DFT results

| formula | symmetry | system | theory | remark | result |
|---|---|---|---|---|---|
| β-Si3N4(0001) with 6.0 NH2 and 6.0 NH per nm² | - | C atom (in C4H8O; bonded to 2 H and 2 C; one of 2 alike) of reacted butanal (turned into C4H10NO (with NH2 from the slab, on Si)), coverage 0.67 per nm² | r²SCAN on r²SCAN+rVV10 geometries | other products may be lower | ground-state QTAIM charge of C 0.09 e; Bader charge of C with the core hole (hole charge included) -1.08 e; Bader electron gain ΔN of the adsorbate in response to core ionization (overestimates the transferred charge) 0.12 |
| amorphous SiO₂ with 4.1 OH groups/nm² | - | C atom (in C12H31MoN4; bonded to 3 H and N; one of 4 alike) of reacted Mo(NtBu)2(NMe2)2 (turned into C12H31MoN4 (with H from the slab, on O)), coverage 0.34 per nm² | r²SCAN on r²SCAN+rVV10 geometries | one small patch, and a learned potential made the glass; the surface is metastable, as it has a lower form; other products may be lower | ground-state QTAIM charge of C 0.33 e; Bader charge of C with the core hole (hole charge included) -0.75 e; Bader electron gain ΔN of the adsorbate in response to core ionization (overestimates the transferred charge) 0.07; range of initial-state C 1s core-level shifts among like atoms (max − min) 0.37 eV |
| Ru | Fm3̄m | interstitial carbon at an intrinsic stacking fault on the (111) plane | r²SCAN (VASP) | - | Q_Bader(C), lowest-energy fault site -0.8 e; d_min(C–Ru) at the minimum-energy site in the fault 1.967 Å; QTAIM charge of C at a site remote from the fault -0.8 e; minimum C–Ru distance far from the fault plane 2.022 Å; V_rel (far from the fault) 7.5 Å^3 |
| clean monoclinic HfO₂(001) surface | - | C atom (bonded to 3 H and O) of intact adsorbed MeOH, coverage 0.95 per nm² | r²SCAN on r²SCAN+rVV10 geometries | the surface is metastable, as it has a lower form; at best metastable, as a reacted form is lower | ground-state QTAIM charge of C 0.44 e; Bader charge of C with the core hole (hole charge included) -0.61 e; Bader electron gain ΔN of the adsorbate in response to core ionization (overestimates the transferred charge) 0.17 |
| bare α-Al2O3(0001) | - | C atom (bonded to 3 H and Pt; one of 3 alike) of intact adsorbed Pt(MeCp)Me3, coverage 0.73 per nm² | r²SCAN on r²SCAN+rVV10 geometries | - | ground-state QTAIM charge of C -0.13 e; Bader charge of C with the core hole (hole charge included) -1.03 e; Bader electron gain ΔN of the adsorbate in response to core ionization (overestimates the transferred charge) 0.08; range of initial-state C 1s core-level shifts among like atoms (max − min) 0.23 eV |
| H-terminated Si₀.₅Ge₀.₅(100)-(2×1) (one H per dimer atom) | - | C atom (in C3H7O; bonded to H, O and 2 C) of reacted acetone (turned into C3H7O (with H from the slab, on Si)), coverage 0.82 per nm² | r²SCAN on r²SCAN+rVV10 geometries | one random arrangement of the alloy; other products may be lower | ground-state QTAIM charge of C 0.50 e; Bader charge of C with the core hole (hole charge included) -0.60 e; Bader electron gain ΔN of the adsorbate in response to core ionization (overestimates the transferred charge) 0.17 |
| bare TiN(100) surface | - | C atom (bonded to H and 2 C; one of 3 alike) of intact adsorbed Pt(MeCp)Me3, coverage 0.86 per nm² | r²SCAN on r²SCAN+rVV10 geometries | partly dissociated, with a bond stretched by over 18% | ground-state QTAIM charge of C -0.22 e; Bader charge of C with the core hole (hole charge included) -1.31 e; Bader electron gain ΔN of the adsorbate in response to core ionization (overestimates the transferred charge) 0.59; range of initial-state C 1s core-level shifts among like atoms (max − min) 0.09 eV |
| pristine p(2×2)-reconstructed Si(100) with buckled dimers | - | C atom (bonded to 3 H and N; one of 2 alike) of intact adsorbed HNMe2, coverage 0.85 per nm² | r²SCAN on r²SCAN+rVV10 geometries | - | ground-state QTAIM charge of C 0.33 e; Bader charge of C with the core hole (hole charge included) -0.81 e; Bader electron gain ΔN of the adsorbate in response to core ionization (overestimates the transferred charge) 0.23; range of initial-state C 1s core-level shifts among like atoms (max − min) 0.05 eV |
| clean Mo(110) | - | C atom (bonded to 3 H and C) of intact adsorbed RuCpEt(CO)2, coverage 0.89 per nm² | r²SCAN on r²SCAN+rVV10 geometries | - | ground-state QTAIM charge of C 0.02 e; Bader charge of C with the core hole (hole charge included) -1.12 e; Bader electron gain ΔN of the adsorbate in response to core ionization (overestimates the transferred charge) 0.61 |
| bare amorphous InGaZnO4 | - | C atom (bonded to 2 O, and to O of the surface) of intact adsorbed CO2, coverage 0.86 per nm² | r²SCAN on r²SCAN+rVV10 geometries | one small patch, and a learned potential made the glass; a bond of the surface opens; less sure, as electrons probably drifted into a level that the hole pulls down | Bader charge of C with the core hole (hole charge included) 0.94 e; Bader electron gain ΔN of the adsorbate in response to core ionization (overestimates the transferred charge) 1.00 |
| bare W(110) | - | C atom (in C3H7Si; bonded to 2 H and 2 C) of reacted Si(nPr)Cl3 (split into C3H7Si (on W) and 3 × Cl (on W)), coverage 0.88 per nm² | r²SCAN on r²SCAN+rVV10 geometries | other products may be lower | ground-state QTAIM charge of C 0.08 e |
| clean Rh(111) | - | C atom (bonded to 2 H, C and S) of intact adsorbed EtSH, coverage 1.01 per nm² | r²SCAN on r²SCAN+rVV10 geometries | at best metastable, as a reacted form is lower | ground-state QTAIM charge of C -0.12 e; Bader charge of C with the core hole (hole charge included) -1.10 e; Bader electron gain ΔN of the adsorbate in response to core ionization (overestimates the transferred charge) 0.67 |
| clean Cu(111) | - | C atom (bonded to 2 H and 2 C; one of 2 alike) of intact adsorbed BuOH, coverage 1.14 per nm² | r²SCAN on r²SCAN+rVV10 geometries | the hole is probably overscreened in this small cell | Bader charge of C with the core hole (hole charge included) -1.07 e; Bader electron gain ΔN of the adsorbate in response to core ionization (overestimates the transferred charge) 0.30 |
| 4H-SiC | P63mc | P on Si's site next to a vacancy of C, 4H polytype, charge -1, on the C site with 4 Si at 1.89 Å and the Si site with 4 C at 1.89 to 1.90 Å, atom: C with 1 P at 1.88 Å and 3 Si at 1.89 to 1.91 Å, 1.9 Å from the defect | r²SCAN | the vacancy's electrons may be shared out unevenly | C Bader charge q (ground state) -2.42 e; C Bader charge variation ΔQ with respect to the perfect lattice 0.31 e |
| adsorbate-free (111) surface of CoSi₂ with Si/Co/Si as its top three atomic layers | - | C atom (bonded to 2 H and 2 C; one of 2 alike) of intact adsorbed BuSH, coverage 0.91 per nm² | r²SCAN on r²SCAN+rVV10 geometries | the hole is probably overscreened in this small cell | Bader charge of C with the core hole (hole charge included) -1.07 e; Bader electron gain ΔN of the adsorbate in response to core ionization (overestimates the transferred charge) 0.33 |
| bare NiSi(010), in the setting Pnma, whose b is the shortest axis | - | C atom (in C2H5; bonded to 3 H and C) of reacted ZnEt2 (split into C2H5Zn (on Ni and Si) and C2H5 (on Si)), coverage 0.44 per nm² | r²SCAN on r²SCAN+rVV10 geometries | the thin slab distorts; the surface is metastable, as it has a lower form; other products may be lower | ground-state QTAIM charge of C -0.04 e; Bader charge of C with the core hole (hole charge included) -1.10 e; Bader electron gain ΔN of the adsorbate in response to core ionization (overestimates the transferred charge) 0.34 |